formula	system	theory	remark	O K-edge absorption onset at a cross section of 0.25 Mb [eV]	O K-edge XAS centroid (528–548 eV) [eV]	location of the 1st of 4 maxima in the O K-edge absorption cross-section [eV]	O K-edge XAS peak position (peak 2 of 4) [eV]	O K-edge absorption peak energy (3rd of 4 peaks) [eV]	energy position of peak 4 of 4 in the O K-edge X-ray absorption near-edge structure [eV]
non-crystalline In-Ga oxide of metal composition In:Ga = 1:2	O atom (neighbours Ga at 1.91 Å (which has 6 O), In at 2.09 Å (5 O), In at 2.23 Å (6 O)), no defects, quench #7, broadening = 1 eV, energy calibrated to expt. ZnO peak	r2SCAN with a full core hole	such values missed their lab check; a learned potential made the glass	531.46	538.77	534.4	536.1	540.5	546.5
non-crystalline In-Ga oxide of metal composition In:Ga = 1:5	O atom (neighbours Ga at 1.81 Å (which has 4 O), Ga at 1.96 Å (5 O), Ga at 1.98 Å (5 O)), no defects, quench #2, broadening = 1 eV, energy calibrated to expt. ZnO peak	LAK with a full core hole on r2SCAN geometries	such values missed their lab check; a learned potential made the glass	531.85	539.03	533.6	536.3	538.5	540.5